Simulation summary

| Compound | Space group | Case | Theory | Remark | Lowest resonant phonon-scattering frequency (sharp or broad, from the scattering phase shifts) [THz] |
|---|---|---|---|---|---|
| 4H-SiC | - | titanium-for-carbon substitution (Ti_C), 4H polytype, hexagonal (h) C site, charge +1, 1 unpaired electron, Ti relaxed off the site, like an interstitial beside a vacancy | r2SCAN + T-matrix | not checked against measurements; the defect's scattering is probably a little low; a charged defect's resonance can depend on the cell's size; leaves out scattering by the defect's spin or reorientation | 5.1 |
| ZnInGaO4 | R3m | As on In's site, ordered model, neutral | HSE06 (partly with r2SCAN force constants) + T-matrix | not checked against measurements; the real, disordered material conducts heat much less well | 2.7 |
| wurtzite GaN | - | tungsten-for-gallium substitution (W_Ga), charge +3 | HSE06 (partly with r2SCAN force constants) + T-matrix | not checked against measurements; the defect's scattering is probably a little low; a charged defect's resonance can depend on the cell's size; from a small supercell, whose images affect the defect strongly | 3.9 |
| diamond cubic Si | - | substitutional rhodium (Rh_Si), charge +1 | HSE06 (partly with r2SCAN force constants) + T-matrix | not checked against measurements; from a small supercell, whose images affect the defect strongly | 2.6 |
| β-Si3N4 | - | sulfur-for-nitrogen substitution (S_N), 2c (on the threefold axis) N site, charge -1 | r2SCAN + T-matrix | not checked against measurements; the defect's scattering is probably a little low; a charged defect's resonance can depend on the cell's size; this method makes the pure crystal's conductivity far too high | 5.1 |
| zinc blende Ge0.5Si0.5 | - | rhenium-for-silicon substitution (Re_Si), ordered model, charge -1 | PBEsol (partly with r2SCAN force constants) + T-matrix | not checked against measurements; the real, disordered material conducts heat much less well | 1.8 |
| zinc-blende BP | F-43m | interstitial Al, charge +2, 1 unpaired electron | PBEsol (partly with r2SCAN force constants) + T-matrix | not checked against measurements; leaves out scattering by the defect's spin or reorientation; from a small supercell, whose images affect the defect strongly; sensitive to a small gap between the defect's levels | 9.0 |
| zinc blende BN | - | phosphorus-for-boron substitution (P_B), neutral | r2SCAN + T-matrix | not checked against measurements | 9.7 |
| monoclinic Ga2O3 | - | sodium-for-gallium substitution (Na_Ga), octahedral Ga site, neutral | r2SCAN + T-matrix | not checked against measurements; rough, as an atom is too loosely held to be harmonic | 0.87 |
| MgO | Fm-3m | Ti on Mg's site, charge +1, 1 unpaired electron | PBEsol (partly with r2SCAN force constants) + T-matrix | not checked against measurements; the defect's scattering is probably a little low; a charged defect's resonance can depend on the cell's size; leaves out scattering by the defect's spin or reorientation; sensitive to a small gap between the defect's levels | 11 |
| C | Fd-3m | substitutional rhodium (Rh_C), charge +1 | PBEsol (partly with r2SCAN force constants) + T-matrix | not checked against measurements; from a small supercell, whose images affect the defect strongly | 6.0 |
| wurtzite AlN | P6_3mc | sulfur-for-nitrogen substitution (S_N), charge +1 | PBEsol (partly with r2SCAN force constants) + T-matrix | not checked against measurements; the defect's scattering is probably a little low; a charged defect's resonance can depend on the cell's size | 4.9 |
| alpha-Al2O3 | R-3c | iron-for-aluminum substitution (Fe_Al), charge +2, 3 unpaired electrons | PBEsol (partly with r2SCAN force constants) + T-matrix | not checked against measurements; the defect's scattering is probably a little low; a charged defect's resonance can depend on the cell's size; leaves out scattering by the defect's spin or reorientation | 10 |